Computed values

Crystal	Space group	Case	Method	Remark	V_avg (RPA, vs. Li, lower cutoff 0.05 V) [V]
hexagonal MoP	-	-	the RPA on a reaction (on r2SCAN's orbitals)	-	0.63
MnTi2S6	#164	-	the RPA on a reaction (on r2SCAN's orbitals, with some energies from r2SCAN)	from its rivals	1.49
CuSe2	Pa-3	-	the RPA on a reaction (on r2SCAN's orbitals, with some energies from r2SCAN)	from its rivals	1.85
Mn2NbS6	#12	-	the RPA on a reaction (on r2SCAN's orbitals, with some energies from r2SCAN)	from its rivals and with the correction of another form of a product	1.71
Y2WO6	P42/mnm	-	the RPA on a reaction (on r2SCAN's orbitals, with some energies from r2SCAN)	from its rivals	1.43
NiMn2S4	#74	reaction: anode_Li	the RPA on a reaction (on r2SCAN's orbitals, with some energies from r2SCAN)	from its rivals	1.73
ordered Zr0.5Ti0.5Se2	#10	-	the RPA on a reaction (on r2SCAN's orbitals, with some energies from r2SCAN+rVV10)	from its rivals	1.17
ordered Hf0.5Zr1.5Se3	#12	-	the RPA on a reaction (on r2SCAN's orbitals, with some energies from r2SCAN+rVV10)	from its rivals	0.92